First-principles data

| Crystal | Symmetry | Functional | Atomic volume [Å^3/atom] |
|---|---|---|---|
| monoclinic InSbS2 | C2/m | r²SCAN | 26.8 |
| orthorhombic AuAg4In | Cmmm | r²SCAN | 18.0 |